Calculated properties

r2SCAN+rVV10 run on HfCp2Me2 adsorbed on bare θ-TaN(0001), ending in Ta, coverage 1.12 per nm², intact (remark: partly dissociated, with a bond stretched by over 18%; the surface is metastable, as it has a lower form; at best metastable, as a reacted form is lower in r2SCAN+rVV10) finished: shortest C-Ta bond length between adsorbate and surface = 2.13 angstrom, shortest H-Ta bond length between adsorbate and surface = 2.17 angstrom, largest change in hafnium-carbon bond length on adsorption = 0.807 angstrom, largest Δr(C–C) upon adsorption = 0.156 angstrom, largest change in carbon-hydrogen bond length on adsorption = 0.051 angstrom